[r²SCAN+rVV10] tetragonal (P4mm) PbTiO3(001) sandwiched between short-circuited Au(001) electrodes, 17 cation planes (TiO2 termination), fcc Au in-plane strained to match the film, abrupt single-domain, at the interface P points toward (remark: not checked against measurements; the electrode is strained by up to 5.7%): Ti(film)–Au(electrode) contacts per unit interface area = 26.6 per nm², closest Ti(film)···Au(electrode) contact = 3.10 Å, mean contact distance between the film's titanium and the electrode's gold atoms = 3.10 Å